Simulation summary

According to LDA, MoNi7 (P-6m2) ((0001) in-plane biaxial strain of +1%, no out-of-plane cell relaxation) has a density of states within about 0.2 eV of the Fermi energy of 1.127 states/eV per atom, a strain-induced change in total energy of 4.028 meV/atom and a mean in-plane stress σ∥ (positive = tensile) of 5.840 GPa.
According to r2SCAN, La2FePdGe4 (Amm2) (moments aligned ferromagnetically) has a volume per atom of 20.7 Å3/atom.
At the r2SCAN-L level, In2Al2NAs3 (Amm2) (+6.75% [100]/[001] shear strain) shows a strain-induced change in total energy of 12.01 meV/atom and a shear stress σs of 2.618 GPa.
According to PET-OMAD-S+D3(BJ) (machine-learned potential), Ag2GeSTe2 (Cmc2_1) (uniaxial strain ε = -0.8% along [100]) has a strain-induced change in total energy of 0.197 meV/atom and a σ (uniaxial, tension positive) of 0.125 GPa.
At the PBEsol level, selenospinel CuRh2Se4 shows a volume per atom of 19.2 Å3/atom.
At the optB86b-vdW level, SnTa2Te5Se (Cm) (remark: doubtful: it includes the strain energy of another functional's geometry) shows a formation energy of -0.30 eV atom⁻¹.
At the HSE06 level, Sc2Ni9Ga (P4/mmm) (+2.4% (001) biaxial strain) shows a theoretical VBM–CBM gap of 0.00 eV.
At the WC level, In2S2Te (Immm) shows a volume per atom of 27.5 Å3/atom.
At the MS1 level, PbSiP2 (I-42d) shows a formation energy of 0.02 eV atom⁻¹.
According to HSE03+SOC, Au2CuPd7Sn2 (Cm) has a theoretical VBM–CBM gap of 0.00 eV.
At the HSE06 level, zinc nitride fluoride (Fd-3m) (remark: doubtful: it includes the strain energy of another functional's geometry) shows a formation energy of -0.75 eV atom⁻¹.
According to PBEsol+SOC, TiPtS4 (I41md) has a density of states within about 0.4 eV of the Fermi energy of 0.542 states/eV per atom.
At the PET-OMat-S (machine-learned potential) level, Nb7Cu (I4/mmm) shows a volume per atom of 17.7 Å3/atom.
At the HSE06 level, wurtzite cadmium(II) selenide (+4.5% [11-20]/[0001] shear strain) shows a theoretical lowest direct band-gap energy E_dir of 1.460 eV, a harmonic mean of the directional hole effective masses of 0.312 m₀, a strain-induced change in total energy of 2.568 meV/atom and a shear stress σs of 0.629 GPa. Experimentally, unstrained CdSe (P63mc) has a hole mass of 0.6 m_e. Experimentally, unstrained CdSe (α, P63mc) has a band gap of 1.74 eV (298 K).
According to r2SCAN+D3(BJ), C2H4N2S2 (P2_1/c) has a volume per atom of 12.1 Å3/atom.
At the AM05 level, Ni2Cu4Al7Sn (Pm) shows a density of states within about 0.4 eV of the Fermi energy of 0.295 states/eV per atom.
According to r2SCAN, La3YIn4 (P4/mmm) (+4.5% uniaxial strain along [100], other dimensions held) has an average nearest-neighbor distance of 3.406 Å, a shortest center-to-vertex distance in the In coordination polyhedron of 3.299 Å and a longest In–neighbour distance in the first coordination sphere of 4.135 Å.
According to MACE-MPA-0 (machine-learned potential), CeBiTe (P4/nmm) ((100) in-plane biaxial strain of -4.5%, no out-of-plane cell relaxation) has a strain-induced change in total energy of 43.63 meV/atom and a mean in-plane stress σ∥ (positive = tensile) of -5.390 GPa.
According to HSE06, La2S2HF (Ama2) has a mass density of 5.336 g/cc, an average nearest-neighbor distance of 2.566 Å, a length of lattice vector a of 7.692 Å, a b lattice parameter of 14.22 Å and a c of 8.237 Å.
At the PET-OMAD-S (machine-learned potential) level, Sn7SSe5Te (R3m) shows an elastic tensor component C44 of 43.96 GPa, a Hill-averaged Poisson ratio of 0.311, a longitudinal acoustic velocity (polycrystalline average) of 3.709 km s⁻¹, a polycrystalline transverse sound velocity of 1.941 km s⁻¹ and a Debye temperature from elastic wave velocities of 216.8 K.
At the PBEsol level, Zr4CoSe8 (C2/m) shows a theoretical VBM–CBM gap of 0.00 eV.
At the G0W0+BSE level, barium orthovanadate (R-3m) ((0001) in-plane biaxial strain of +2%, no out-of-plane cell relaxation) shows an EB of the lowest-lying direct exciton of 2.013 eV, a lowest bright exciton energy of 4.459 eV and a RI at 589 nm (incl. excitons) of 1.914.
At the PET-OMat-S (machine-learned potential) level, MgCuNiIn (F-43m) (remark: without LO-TO splitting) shows a highest-frequency Γ mode without LO–TO splitting of 258 cm^-1.
According to PBEsol, SrPb2Te3 (P-3m1) (cell parameters taken from SrSn2Te3) has a theoretical VBM–CBM gap of 1.04 eV.
According to Stillinger-Weber (force field), Cd4Hg6TeS3Se6 (Pm) has a bulk modulus B0 of 54 GPa.
According to PBEsol, K2TcFCl5 (I4mm) has a volume per atom of 23.9 Å3/atom.
At the MACE-MPA-0 (machine-learned potential) level, ScCuZnAl (F-43m) shows a bulk modulus B0 of 93 GPa.
At the PBEsol level, ordered Co2VSi1.5Ge0.5 (Amm2) (remark: doubtful) shows a theoretical VBM–CBM gap of 0.00 eV.
At the r2SCAN level, Na2Ba2UO2S4 (P-1) (+3% (001) biaxial strain) shows a longest Na–neighbour distance in the first coordination sphere of 2.497 Å.
At the MACE-MPA-0 (machine-learned potential) level, TaNbAu8 (P4/m) shows a formation energy of -0.02 eV atom⁻¹.
According to LDA, C4H8N10S8 (P-1) has a volume per atom of 12.4 Å3/atom.
At the PBEsol level, BaCo4O7 (P6_3/m) (remark: not the ground state; doubtful; without LO-TO splitting) shows a highest-frequency Γ mode without LO–TO splitting of 653 cm^-1.